Computed values

formula; symmetry; theory; remark; E_mix (ref. B6O and Al6O, both R-3m) [meV/atom]
Al4B2O; Cm; SCAN; doubtful: it includes the strain energy of another functional's geometry; 218.8